First-principles data

Zn5S2Se2Te (Imm2, No. 44) was studied in LDA (remark: doubtful), where its reciprocal of the direction-averaged inverse hole effective mass equals 0.264 m0. CsRbLiRhBr6 (P3m1, No. 156) was studied in WC (remark: doubtful), where its reciprocal of the direction-averaged inverse hole effective mass equals 2.486 m0. CaInAlCl5F (P1, No. 1) was studied in LDA, where its reciprocal of the direction-averaged inverse hole effective mass equals 0.894 m0 and its ΔE_mix vs. P312 CaInAlF6 and P312 CaInAlCl6 equals -17.08 meV atom⁻¹. Within GGA-PBEsol, Rb2AgTlI4 (P2/m, No. 10) (remark: doubtful) is found to have a reciprocal of the direction-averaged inverse hole effective mass of 1.681 m0. Within MGGAC, Sb2S2Te (R3m, No. 160) (remark: doubtful) is found to have a reciprocal of the direction-averaged inverse hole effective mass of 1.302 m0. Within GGA-PBEsol, InAl6P4Sb3 (Cm, No. 8) (remark: doubtful: the gap is so narrow that the bands may be inverted) is found to have a reciprocal of the direction-averaged inverse hole effective mass of 0.340 m0. Within LDA (VWN), Ba3CdO4 (Cmmm, No. 65) (remark: doubtful) is found to have a reciprocal of the direction-averaged inverse hole effective mass of 0.864 m0. Pb2Sn3HgS6 (Cm, No. 8) was studied in HSE06 (remark: doubtful), where its reciprocal of the direction-averaged inverse hole effective mass equals 0.567 m0. Within LMBJ, SrLaAuSTe2 (Cmcm, No. 63) is found to have a reciprocal of the direction-averaged inverse hole effective mass of 0.639 m0. KNbSe3 (R-3) was studied in GGA-PBEsol, where its reciprocal of the direction-averaged inverse hole effective mass equals 0.484 m0, its GH equals 10.12 GPa, its E_Hill equals 26.21 GPa, its elastic stiffness c11 equals 59.58 GPa and its elastic stiffness c12 equals 29.92 GPa. Within r2SCAN+D3(BJ), MgCd2ZnTe4 (Pmm2) is found to have a reciprocal of the direction-averaged inverse hole effective mass of 0.288 m0. Li7AgO4 (P-43m, No. 215) was studied in GGA-PBEsol, where its reciprocal of the direction-averaged inverse hole effective mass equals 1.810 m0 and its highest zone-center phonon frequency of the computed cell equals 626.5 cm⁻¹. Within HLE17, RbKMg2Sb2 (P4mm, No. 99) (remark: doubtful) is found to have a reciprocal of the direction-averaged inverse hole effective mass of 0.665 m0. Sr3CaS2O2 (Cmmm, No. 65) was studied in r2SCAN+D3(BJ)-ATM, where its reciprocal of the direction-averaged inverse hole effective mass equals 0.894 m0 and its highest zone-center phonon frequency of the computed cell equals 342.8 cm⁻¹. NaAg4Br5 (I4/mmm, No. 139) was studied in EV93, where its reciprocal of the direction-averaged inverse hole effective mass equals 0.773 m0. Cs2Bi2O5 (P1) was studied in GGA-PBEsol (remark: doubtful), where its reciprocal of the direction-averaged inverse hole effective mass equals 2.041 m0.